DFT results

At the HSE06 level, ZnW8N9 (R3m) (two dopants in close proximity) (remark: doubtful: the average over energy may be far from the value at the Fermi level itself, and can even change the other way) shows a density of states within about 0.4 eV of the Fermi level of 0.334 states/eV per atom.